DFT results

Li2LaYCu4P4 (P-3m1), SL with (m, n) = (1, 1) / HSE06 / calculated energy band gap: 0.00 eV
Mn5Fe (Cmmm) / r²SCAN (remark: doubtful: the run may have ended in a false, metastable or unconverged electronic or spin state) / near-Fermi-level density of states (DOS, window half-width ≈ 0.4 eV): 0.673 states/eV per atom / spin polarization near the Fermi level: 2.81 % / largest atomic spin magnetic moment: 3.569 Bohr magnetons
Ba2ZrTiO6 (P4/mmm), SL with (m, n) = (1, 1) / MS-PBEl (remark: doubtful) / hole effective mass (harmonic mean over directions): 1.288 mₑ
Hf2RuRh (P4/mmm), SL with (m, n) = (1, 1) / HSE06 (remark: doubtful: it includes the strain energy of another functional's geometry) / E_form: -1.03 eV per atom
beta′-NbRu / SevenNet-l3i5 (machine-learned potential) / E_form: -0.18 eV per atom
Zr6SnPb (P-3m1), SL with (m, n) = (2, 2) / r2SCAN-L (remark: doubtful: it includes the strain energy of another functional's geometry) / E_form: -0.25 eV per atom
WAs (Pnma) / PBEsol / atomic volume: 16.0 Å3/atom
Ta2Pd (I4/mcm) / HSE06 / near-Fermi-level density of states (DOS, window half-width ≈ 0.4 eV): 0.643 states/eV per atom